PtRuGeSi in Pm
functional: PET-OMat-S (machine-learned potential)
bulk modulus B$_0$: 176 GPa

CaCdCl$_4$, two-dimensional crystal, +3% in-plane uniaxial strain perpendicular to the shortest lattice vector, other dimensions fixed
functional: HSE06
computed lowest direct band-gap energy E$_{dir}$: 5.462 eV

CsBiO2 in C2/c
functional: MACE-MPA-0 (machine-learned potential)
E$_f$: -1.48 eV per atom

ScZnTl in P6$_3$/mmc
functional: PBE
remark: without LO-TO splitting
highest optical phonon frequency at Γ: 231 cm⁻¹